DFT results

1. trigonal Zr3Mn8Si (space group No. 156), moments aligned ferromagnetically: DFT (PBE) electronic DOS in a window of about ±0.4 eV centered on the Fermi energy 1.181 states/eV per atom, spin polarization near the Fermi level 3.89 %, largest local spin magnetic moment μ_spin 1.011 μ_B
2. trigonal ZrTaW4N6 (space group No. 156), (0001)-plane biaxial strain: +1.5%, cell clamped out of plane: DFT (PBE) electronic DOS in a window of about ±0.4 eV centered on the Fermi energy 0.443 states/eV per atom
3. monoclinic HfTiN2 (space group No. 12): DFT-LDA electronic DOS in a window of about ±0.4 eV centered on the Fermi energy 0.401 states/eV per atom
4. trigonal Mg2Cu4S3Te3 (space group No. 156): DFT-LDA electronic DOS in a window of about ±0.4 eV centered on the Fermi energy 0.531 states/eV per atom